DFT (r2SCAN) predicts that the (11-20) surface of Fe6Co in R-3 (5.2 Å film) has a work function φ of 4.31 eV.
HISS predicts that the (110) surface plane of Sc3ZnAl2 in P4/mmm (9.3 Å film) has a work function φ of 3.78 eV.
AM05 predicts that the (100) surface of PtZn3 in I4/mmm (3.8 Å film) has a work function φ of 3.23 eV.
SCAN+rVV10 gives the (100) surface of NiAu2CuSn2 in Immm (7.9 Å film) a work function φ of 4.76 eV.
BLYP gives the (10-10) surface plane of InTeS2 in R-3m (10.9 Å film) a work function φ of 4.84 eV.
DFT (r2SCAN) gives the (100) surface plane of YZrAs in P4/nmm (10.2 Å film) a work function φ of 3.59 eV.
WC gives the (11-20) surface plane of Ba2Pt6AlP in R-3m (9.8 Å film) a work function φ of 4.10 eV.
DFT (PBEsol) gives the (101) surface of Ta2Mo3 in P4/mmm (12.5 Å film) a work function φ of 3.77 eV.
DFT (r2SCAN) gives the (110) surface plane of Co2CuAl4 in I4/mmm (9.8 Å film) a work function φ of 4.44 eV.
DFT (PBEsol) gives the (110) surface plane of YAgCu in I4mm (12.5 Å film) a work function φ of 3.55 eV.
DFT (PBEsol) predicts that the (110) surface plane of Ba2EuReO6 in Fm-3m (6.0 Å film) (remark: not the ground state) has a work function φ of 2.55 eV.
DFT (PBEsol) predicts that the (110) surface of VMn2Zn in P4/mmm (8.2 Å film) (remark: doubtful) has a work function φ of 4.97 eV.
DFT (r2SCAN) predicts that the (110) surface plane of MgLaNiAl in Cmc21 (7.9 Å film) has a work function φ of 4.05 eV.
r²SCAN+rVV10 gives the (010) surface plane of Sc3RhGaAl2Sn2 in Amm2 (17.9 Å film) a work function φ of 3.91 eV.
hybrid DFT (HSE06) predicts that the (10-10) surface plane of BaPdIn in P-62m (20.1 Å film) has a work function φ of 2.02 eV.
DFT (r2SCAN) gives a (001)-oriented film of LaCuIn2 (about 11 Å thick (on the ordered crystal's own axes)) a work function φ of 4.08 eV.